Simulation summary

## Nb₃B₂ (P4/mbm, No. 127)
MACE-MPA-0 (machine-learned potential) results
average volume per atom: 12.8 A^3/atom

## Li₂MnFeV₂O₈ (C2/m, No. 12)
DFT-r2SCAN results
average volume per atom: 11.0 A^3/atom

## Li6AsPO8 (Pm)
DFT-PBE results
average volume per atom: 10.4 A^3/atom

## InGa₂Al₃P₆ (Cm, No. 8)
DFT-PBEsol results
average volume per atom: 21.1 A^3/atom